Within r2SCAN meta-GGA, monoclinic SnZnF$_{4}$ (#15) is found to have an energy above the convex hull of 64 meV/atom, a cohesive energy of 3.81 eV/atom, a density of 5.12 g/cm3 and a DFT+SOC formation energy of -2.428 eV/atom.
rhombohedral PtPd$_{2}$Sc$_{4}$ (#166) was studied in r2SCAN meta-GGA, where its n(Sc 3d) per atom summed over filled states equals 1.8, its barycentre of the filled part of the Sc 3d band referenced to the Fermi energy equals -2.29 eV, its n(Pd 4d) per atom summed over filled states equals 9.3, its barycentre of the filled part of the Pd 4d band referenced to the Fermi energy equals -3.94 eV, its n(Pt 5d) per atom summed over filled states equals 9.0 and its barycentre of the filled part of the Pt 5d band referenced to the Fermi energy equals -4.05 eV.
Within r2SCAN meta-GGA, orthorhombic Ru$_{5}$MnTa$_{6}$ (#71) is found to have a V$_{zz}$ at the Mn nucleus of 0.20 ×10²¹ V/m², a Mn quadrupolar asymmetry parameter η$_{Q}$ of 0.58, an unsigned quadrupole coupling constant (QCC) of Mn of 1.58 MHz and a maximum manganese nuclear quadrupole resonance (NQR) frequency of 0.449 MHz.
hexagonal PtLaP (#187) was studied in r2SCAN meta-GGA, where its average interband dielectric loss factor ε″ over the 800–2500 nm band equals 11.
orthorhombic NiLa$_{2}$Ge$_{3}$ (#25) was studied in r2SCAN meta-GGA, where its V$_{zz}$ at the Ni nucleus equals 4.46 ×10²¹ V/m², its Ni quadrupolar asymmetry parameter η$_{Q}$ equals 0.94, its unsigned quadrupole coupling constant (QCC) of Ni equals 17.5 MHz and its maximum nickel nuclear quadrupole resonance (NQR) frequency equals 9.94 MHz.
V2MnRh3 (Cmmm) was studied in r2SCAN meta-GGA, where its unscreened Drude plasma frequency ħω_p equals 4.62 eV, its smallest principal Drude plasma energy ħω_p equals 3.74 eV, its first (lowest) plasmon energy equals 10.40 eV, its opaque-surface solar absorptance α$_{sol}$ equals 35 %, its visible transmittance T$_{vis}$ at a film thickness of 10 nm equals 11 % and its spectral width of the hyperbolic regime equals 0.00 eV.
Sn2Se3 (Cc) was studied in HSE06 hybrid DFT, where its computed E$_{g}$^dir equals 1.55 eV, its computed electronic band gap E$_{g}$ with SOC included equals 1.23 eV and its computed minimum direct band gap with spin-orbit coupling equals 1.53 eV.
Within r2SCAN meta-GGA, orthorhombic Pt$_{5}$Pd$_{2}$Hf (#69) is found to have a CIELAB lightness L* of 86, a CIE a* of -1, a b* of 2 and a CIELAB chroma C* of 2.
HfTcSn (I4/mmm) was studied in r2SCAN meta-GGA, where its enthalpy of formation equals -0.41 eV/atom.
Within r2SCAN meta-GGA, SrAu3Si2 (C2/m) is found to have a density of states at the Fermi level of 0.37 per eV per atom.
monoclinic BiY$_{5}$S$_{4}$ (#12) was studied in r2SCAN meta-GGA, where its ħω_p equals 3.75 eV, its root mean square (RMS) electron velocity on the Fermi surface equals 5.21 ×10⁵ m/s, its interconnect figure of merit ρλ equals 19.4 ×10⁻¹⁶ Ω m², its ħω_p,min equals 2.92 eV, its largest principal plasma frequency equals 4.37 eV and its ρ$_{0λ}$ along the best axis equals 14.9 ×10⁻¹⁶ Ω m².
Within r2SCAN + SOC, monoclinic Al$_{4}$P$_{3}$O$_{15}$H$_{3}$ (#15) is found to have a r2SCAN-calculated gap including spin-orbit effects of 6.57 eV.
NaPt2Se3 (P63mc) was studied in HSE06 hybrid DFT, where its computed electronic band gap equals 1.68 eV.
Within r2SCAN meta-GGA, orthorhombic Ni$_{2}$Ca$_{3}$ (#65) is found to have an average Bader volume of Ca of 19.2 Å³ and an average Bader volume of Ni of 29.3 Å³.
rhombohedral RbCdN$_{3}$O$_{6}$ (#146) was studied in r2SCAN meta-GGA, where its compression modulus equals 36 GPa.
triclinic Cu$_{6}$Pt$_{5}$ (#1) was studied in r2SCAN meta-GGA, where its DOS at E$_{F}$ with SOC equals 0.61 per eV per atom and its cohesive energy with SOC equals 4.59 eV/atom.
InSn4S5 (I4/m) was studied in r2SCAN meta-GGA, where its maximum ρλ over the transport axes equals 54.9 ×10⁻¹⁶ Ω m².
Within r2SCAN+U, NaVCl3 (C2/c) is found to have an average Bader volume of Na of 9.3 Å³, an average Bader volume of V of 11.6 Å³ and an average Bader volume of Cl of 31.0 Å³.
CsPd2Cl5 (Pnma) was studied in r2SCAN+rVV10, where its Pugh ratio (K/G) equals 3.45, its longitudinal speed of sound equals 2.43 km/s, its S-wave velocity V$_{S}$ equals 1.11 km/s, its Debye-averaged speed of sound equals 1.25 km/s, its Θ$_{D}$ equals 125 K and its amorphous limit of the lattice thermal conductivity equals 0.29 W/(m K).
orthorhombic ThTlCl$_{5}$ (#71) was studied in HSE06 hybrid DFT, where its computed electronic band gap equals 4.69 eV.
monoclinic Bi$_{4}$In$_{3}$Ca (#12) was studied in r2SCAN+rVV10, where its elastic stiffness constant C$_{44}$ equals 20.3 GPa, its elastic stiffness constant C$_{55}$ equals 12.1 GPa, its elastic stiffness constant C$_{66}$ equals 17.5 GPa, its elastic stiffness constant C$_{15}$ equals -6.4 GPa, its elastic stiffness constant C$_{25}$ equals -0.5 GPa and its elastic stiffness constant C$_{35}$ equals 1.4 GPa.
tetragonal AlRuZrSc (#99) was studied in r2SCAN meta-GGA, where its V$_{zz}$ at the Sc nucleus equals 0.40 ×10²¹ V/m², its Sc quadrupolar asymmetry parameter η$_{Q}$ equals 0.00, its unsigned quadrupole coupling constant (QCC) of Sc equals 2.10 MHz, its maximum scandium nuclear quadrupole resonance (NQR) frequency equals 0.450 MHz, its V$_{zz}$ at the Zr nucleus equals 1.10 ×10²¹ V/m² and its Zr quadrupolar asymmetry parameter η$_{Q}$ equals 0.00.
Within r2SCAN meta-GGA, tetragonal FeYC (#131) is found to have an average Bader volume of Y of 14.7 Å³, an average Bader volume of Fe of 17.9 Å³ and an average Bader volume of C of 15.3 Å³.
tetragonal ZrLi$_{2}$GeO (#123) was studied in HSE06 hybrid DFT, where its computed electronic band gap equals 0.00 eV.
Within r2SCAN+U+rVV10 shifted to the HSE06 gap, trigonal VCuRb$_{2}$Cl$_{6}$ (#164) is found to have a refractive index for 589 nm light polarised normal to the c axis of 1.43 and a n$_{c}$(589 nm) of 2.08.
Within r2SCAN meta-GGA, La2Sc2Si2C (I4/mmm) is found to have a shear modulus of 52.3 GPa, a modulus of elasticity of 127 GPa, a Poisson ratio (ν) of 0.22, a density of 4.52 g/cm3, a bulk modulus under hydrostatic loading of 73.0 GPa and a universal elastic anisotropy (A$_{U}$) of 0.70.
Within r2SCAN+U+rVV10 shifted to the HSE06 gap, hexagonal Cr$_{2}$Cs$_{3}$Br$_{9}$ (#194) is found to have a refractive index for 589 nm light polarised normal to the c axis of 2.00 and a n$_{c}$(589 nm) of 2.02.
orthorhombic Sn$_{2}$InBiSe$_{5}$ (#36) was studied in r2SCAN+rVV10, where its ∂E$_{g}$/∂p equals -68.7 meV/GPa, its computed band gap volume deformation potential equals 1.75 eV, its computed dE_g^dir/d ln V equals 1.64 eV and its bulk modulus under hydrostatic loading equals 25.5 GPa.
tetragonal Sn$_{2}$Sc$_{2}$Y$_{2}$N (#139) was studied in r2SCAN meta-GGA, where its unscreened Drude plasma frequency ħω_p equals 1.84 eV, its smallest principal Drude plasma energy ħω_p equals 1.71 eV, its first (lowest) plasmon energy equals 14.34 eV, its opaque-surface solar absorptance α$_{sol}$ equals 55 %, its visible transmittance T$_{vis}$ at a film thickness of 10 nm equals 30 % and its spectral width of the hyperbolic regime equals 0.00 eV.
Sr2Ca3Mg (Cmmm) was studied in r2SCAN meta-GGA, where its shear modulus equals 8.4 GPa, its modulus of elasticity equals 21.6 GPa, its Poisson ratio (ν) equals 0.28, its density equals 2.04 g/cm3, its bulk modulus under hydrostatic loading equals 16.4 GPa and its universal elastic anisotropy (A$_{U}$) equals 2.7.
Within r2SCAN meta-GGA, Y6As2PS3 (C2/m) is found to have an Im ε$_{inter}$ at ħω = 0.5 eV of 11, an Im ε$_{inter}$ at ħω = 0.75 eV of 3.4, an Im ε$_{inter}$ at ħω = 1 eV of 1.5, an Im ε$_{inter}$ at ħω = 1.25 eV of 0.75, an Im ε$_{inter}$ at ħω = 1.5 eV of 0.47 and an Im ε$_{inter}$ at ħω = 2 eV of 0.59.
tetragonal IrRb$_{4}$F$_{10}$ (#87) was studied in r2SCAN meta-GGA, where its nearest-neighbour Ir–F distance equals 1.99 Å and its nearest-neighbour Rb–F distance equals 2.69 Å.